the reaction HCOOH* → COOH* + H* on Mo(110) precovered with 2.3 (Cp) per nm², 1.75 nm² cell / r²SCAN+rVV10//rev-vdW-DF2 (remark: the same calculation in rev-vdW-DF2 missed its lab check on clean surfaces' barriers; any barrier to entering the layer is left out) / transition-state level on the energy profile, with the gas-phase reactant as zero: -1.56 eV